Computed values

When the second transition state (TS2) in the mechanism by which HF cleaves the Zr–O bond of Zr(OH)3-OZr(OH)3 (a cluster representing ZrO2) in water (6 further explicit waters, etchant at 1 mol/L, a path on which the metal first binds the new group; at this point: 2 H transfers) is calculated with B3LYP-D4/C-PCM, the r(Zr–O_leaving) is 2.101 Å and the magnitude of the imaginary vibrational frequency is 517 1/cm.